Calculated properties

Within PW91, rutile tin dioxide (P42/mnm) (-0.75% uniaxial strain parallel to [100]) (remark: without LO-TO splitting) is found to have a highest zone-center phonon frequency of 725 cm⁻¹. Measurements on unstrained SnO2 (rutile, P42/mnm) find a highest zone-centre phonon of 777 cm⁻¹ (single crystal, B2g mode).

Within DFT (r2SCAN), orthorhombic Hf1 N2 Ti3 (Pmn21) ((001)-plane biaxial strain: +2.4%, cell clamped out of plane) is found to have a density of states within about 0.4 eV of the Fermi level of 0.499 states/eV per atom, an energy relative to the unstrained cell of 21.24 meV/atom and a mean in-plane stress, positive in tension of 10.54 GPa.

Within DFT (r2SCAN), cubic Mg2Si (magnesium silicide) (Fm-3m) is found to have a density of 2.001 g/cm³, a mean distance to the nearest neighbour of 2.745 Å, a lattice constant a of 6.338 Å and a mean distance from the Mg site to its 4 nearest neighbours of 2.745 Å. Experiment gives it a density of 2 g/cm³ (293 K, approximate value) and a = 6.39 Å (fluorite, X-ray powder diffraction).

tetragonal Hf1 O6 Sn1 Sr2 (I4/m) was studied in SevenNet-0 (machine-learned potential), where its volume equals 13.8 Å³ per atom.

Within DFT (PBE), tetragonal B2 Ir3 Mn2 Pt3 (P4mm) is found to have a density of 15.07 g/cm³, a mean distance to the nearest neighbour of 2.226 Å, a lattice constant a of 4.151 Å, a lattice constant c of 8.269 Å and a mean distance from the Mn site to its first shell of neighbours of 3.020 Å.

β-mercurous molybdate (uniaxial strain ∥ [001]: +2.4%, transverse dimensions constant) was studied in HSE06@PBE, where its calculated smallest direct gap equals 3.023 eV.

Within PET-MAD-S 1.6 (machine-learned potential), orthorhombic F1 Nb2 (Fmmm) is found to have a bulk modulus of 155 GPa.

Within DFT (PBE), cubic Ge1 Si7 (P-43m) (-1.5% biaxial strain parallel to (001)) is found to have a lowest optical phonon at the zone centre (negative if imaginary) of 115.9 cm⁻¹.